DFT results

As2S2Se [R-3m]; rev-vdW-DF2 (remark: without LO-TO splitting); ω_max(Γ) 318 cm-1
AgBiF6Rb2 [Fm-3m, cubic]; HSE06; calculated minimum direct band gap 4.963 eV; median energy of optical excitations 12.15 eV
AgMnS4Ti [Imma, orthorhombic]; PBEsol; lowest optical phonon frequency at Γ (imaginary shown as negative) 61.01 cm-1
Ru3ZnZr8 [P4/mmm, tetragonal]; HSE06; calculated bandgap 0.0 eV
Co2MnPdPt2 [P4mm, tetragonal]; r2SCAN+rVV10 (remark: doubtful); lowest optical phonon frequency at Γ (imaginary shown as negative) 76.49 cm-1
Al2C2CrNb3 [P3m1, trigonal]; HSE12s; average volume per atom 13 Å³ per atom
CaO3Zr [P4/mbm, tetragonal]; mBJ; median energy of optical excitations 9.054 eV
Ir4In3Sn3 [P2/m]; HSE06; E_f -0.3 eV atom⁻¹
La2Pt4InSi3 [P-4m2]; r²SCAN; average volume per atom 19 Å³ per atom
Cs4CdZnSn2 [C2/m]; MACE-MPA-0 (machine-learned potential) (remark: doubtful: it relaxed to a cell whose proportions differ from the given one's by over 8%); E_f -0.2 eV atom⁻¹
ordered W0.5Mo0.5AsBr [P3m1, trigonal], -1% (0001) biaxial strain; r2SCAN+rVV10; calculated bandgap 0.7 eV
ScNbMn4 [P4/mmm]; PET-OMat-S (machine-learned potential); average volume per atom 14 Å³ per atom